Compound	Space group	System	Method	Remark	Result	observed
Mn3SiB	Pm-3m	-	PBEsol+DMFT at 600 K with a fixed double counting	-	magnetic-ion character at the poorer band edge in DMFT, set to 0 if gapless or if a wide band determines the gap 0.00 %	-
Sr2ON2	I41/amd	-	r2SCAN meta-GGA	-	B_0 74 GPa	-
Cd3CoCr8S16	P63mc	(10-15) surface	r2SCAN meta-GGA	may be polar	surface energy σ 0.9 J/m^2	-
orthorhombic LaFeO3	Pnma	(012) surface	r2SCAN meta-GGA	-	surface energy σ 1.2 J/m^2	-
orthorhombic TlFeO(CO3)	No. 61	-	r2SCAN+U	-	density ρ 5.76 g/cm^3; ΔE vs. competing phases 41 meV/atom	-
AgI	F-43m	-	r2SCAN meta-GGA	-	high-frequency dielectric constant ε_∞ (r2SCAN) 4.63	electronic permittivity 4.72 (zinc blende)
monoclinic Ca3MoO5	No. 12	-	r2SCAN meta-GGA	-	ΔH_f -2.8 eV atom⁻¹	-
tetragonal WO3(N2O4)	No. 81	-	r2SCAN+rVV10	-	ΔH_f -1.0 eV atom⁻¹	-